We ran DFT-HSE06 on Nb on W's site beside O on Se's site in free-standing monolayer 2H-WSe2 (remark: not checked against measurements) and found that its formation energy when neutral (from bcc Nb, O2 gas, bcc W and solid Se) is -2.49 eV.